Simulation summary

formula  case  theory  remark  adsorbate-induced VL shift vs. the surface before adsorption [eV]
α-cristobalite SiO2(101) with 4.9 single silanols per nm²  intact adsorbed CH2, coverage 0.61 per nm²  r²SCAN on r²SCAN+rVV10 geometries  at best metastable, as a reacted form is lower  -0.20
Cl-terminated Si(100)-(2×1) (one Cl per dimer atom)  reacted CF2 (inserted into a surface Si-Si bond), surface concentration Γ = 0.85 nm⁻²  r²SCAN on r²SCAN+rVV10 geometries  other products may be lower  0.14
bare amorphous InGaZnO4  reacted ZrCp(NMe2)3 (split into C9H17N2Zr (on O and Zn) and C2H6N (on Ga)), coverage 0.86 per nm²  r²SCAN on r²SCAN+rVV10 geometries  one small patch, and a learned potential made the glass; other products may be lower  -1.79
ZrO2(-111) (monoclinic, hydroxylated, bridging OH at 4.5 nm⁻²)  reacted H2S (split into SH (on Zr) and H (on O)), surface concentration Γ = 0.75 nm⁻²  r²SCAN on r²SCAN+rVV10 geometries  other products may be lower  0.14
AlN(0001), with OH on three in four of the top Al atoms and H2O on the rest  reacted HfCl4 (split into Cl3Hf (on O) and Cl (with no bond to the surface)), coverage 1.00 per nm²  r²SCAN on r²SCAN+rVV10 geometries  the slab has an unscreened polarization field; the surface is metastable, as it has a lower form; other products may be lower  1.79
bare α-Al2O3(0001)  reacted SiI4 (split into I3Si (on Al and O) and I (on Al)), coverage 0.73 per nm²  r²SCAN on r²SCAN+rVV10 geometries  other products may be lower  0.18
bare β-Si3N4(0001)  intact adsorbed pyridine, coverage 0.67 per nm²  r²SCAN on r²SCAN+rVV10 geometries  the surface is metastable, as it has a lower form  -0.45
bare Ge(100), with buckled dimers (p(2×2))  reacted O3 (split into O (on Ge) and O2 (on Ge)), coverage 0.78 per nm²  r²SCAN on r²SCAN+rVV10 geometries  other products may be lower  0.33
monoclinic HfO2(-111) hydroxylated to 2.3 bridged and 2.3 terminal OH groups/nm²  adsorbed product of the step O-H* + HfCl4 → O-HfCl3* + HCl, surface concentration Γ = 0.76 nm⁻²  r²SCAN on r²SCAN+rVV10 geometries  the product may have lower forms  0.71